DFT results

LAK ΔSCF on r2SCAN geometries run on low-density a-InGaZnO₄ model with ρ = 5.53 g·cm⁻³, Ga atom (neighbours O at 1.85, 1.89, 1.91 and 2.03 Å; H at 1.69 Å; nearest metal In at 2.95 Å; 1.69 Å from the defect) at an O vacancy holding one H (charge -1; as H on metal; the missing O was bonded to 3 In and 1 Ga; nearest metals Ga at 2.0 Å, In at 2.2 Å, In at 2.3 Å, In at 2.7 Å and In at 3.0 Å) (remark: not checked against measurements; a learned potential made the glass; metals trap two of the electrons, and in HSE06 such forms are almost never as stable as charge +1; without the cell's charged background, about 0.2 eV higher per unit of positive charge) finished: Ga 2p core-level binding energy shift relative to the Ga average in the defect-free film = -0.28 eV